Calculated properties

MS1 predicts that AgCu (space group I4_1/amd) (remark: doubtful: it includes the strain energy of another functional's geometry) has a formation energy of 0.1 eV/atom.